DFT results

r2SCAN+rVV10 run on a (100) superlattice of anatase TiO2 and GeO2, 2 and 1 cation planes in turn, stress-free, space group Imma, the ideal anatase cell's axes (remark: not checked against measurements) finished: unit-cell edge length a = 3.728 angstrom, b lattice parameter = 3.770 angstrom, c-axis length = 9.419 angstrom, formula-unit volume = 33.09 Å^3
r2SCAN+rVV10 run on Cd-doped wurtzite ZnS with Cd on 16.7% of cation sites, no applied stress, one SQS realization with cell contents Zn40Cd8S48 (remark: not checked against measurements) finished: unit-cell edge length a = 3.848 angstrom, unit-cell parameter c = 6.307 angstrom